DFT results

[r2SCAN ΔSCF on r2SCAN+rVV10 geometries] (101) facet of SiO2 in the α-cristobalite phase capped with 4.9 Cl per nm², C atom (in C2H6Al; bonded to 3 H and Al; one of 2 alike) of reacted AlMe3 (split into C2H6AlCl (with Cl from the slab, with no bond to the surface) and CH3 (on Si)), surface concentration Γ = 0.61 nm⁻² (remark: not checked against measurements; other products may be lower): C 1s XPS chemical shift vs. gas-phase Al(CH3)3 (its C bonded to 3 H and Al) = -0.43 eV, C 1s BE shift (initial-state only, vs. C bound to 3 H and Al in Me3Al gas) = 0.25 eV, final-state relaxation contribution to the C 1s BE shift with respect to the C atom bonded to 3 H and Al in the gas-phase trimethylaluminium molecule = -0.68 eV
[HSE06 ΔSCF on r2SCAN+rVV10 geometries] HfO2(001) (monoclinic, clean surface), C atom (in C4F4; bonded to F and 2 C) of reacted hexafluorobutadiene (split into C4F4 (on Hf and O) and 2 × F (on Hf)), surface concentration Γ = 0.95 nm⁻² (remark: not checked against measurements; the surface is metastable, as it has a lower form; other products may be lower; less sure, as electrons probably drifted into a level that the hole pulls down): C 1s CLS vs. gaseous C4F6 (C bonded to 2 C and F) = -1.04 eV